Within B2GP-PLYP-D3(BJ)//ωB97X-D3(BJ), the gas-phase dissociative ionization e⁻ + OsOCl3 → OsCl3 + O⁺ + 2 e⁻ (remark: not checked against measurements) is found to have a thermochemical reaction threshold ΔE(0 K) of 19.07 eV.

Bis(ethylcyclopentadienyl)ruthenium adsorbed on a full inhibitor layer of butanal (bound by butanal → C4H7O* + ½ H2; 4.0 per nm²) on bare W(110) (1.48 nm² cell, gas at 10 Pa) was studied in transition-state theory on rev-vdW-DF2//r2SCAN+rVV10 (remark: not checked against measurements; with estimated vibrations), where its log₁₀ of the equilibrium fractional surface coverage of the undissociated molecule at 250 °C, reactions excluded equals -9.7.

The reaction OH* + HCOOH → O2CH* + H2O on amorphous SiO2 with 4.1 OH per nm² (1.45 nm² cell) was studied in rev-vdW-DF2//r2SCAN+rVV10 (remark: r2SCAN+rVV10 missed its lab check on barriers; a higher saddle may lie on the way; an unconfirmed saddle; one patch of a glass that a learned potential made; other bonds change too; the slab has a lower form), where its activation barrier relative to the adsorbed state equals 0.94 eV and its transition-state level, with the zero of energy at the separated reactants equals 0.10 eV.

Pt8In2As [P4/mmm] (r2SCAN structure) was studied in LAK, where its (ρ₀λ)_a, constant mean free path equals 20.1 ×10⁻¹⁶ Ω m², its resistivity–mean free path product for transport along c, constant-λ approximation equals 24.3 ×10⁻¹⁶ Ω m² and its ρ_0λ from the directionally averaged conductivity in the constant-mean-free-path approximation equals 21.3 ×10⁻¹⁶ Ω m².